| formula | space group | system | functional | result |
|---|---|---|---|---|
| Mn2CoGe | P4/mmm | +1.5% biaxial strain in the (001) plane | PBEsol+SOC | computed band gap 0.00 eV |
| Al4NiAgRu2 | P4mm, No. 99 | - | mTASK | density of states within about 0.2 eV of the Fermi level 0.391 states/eV per atom |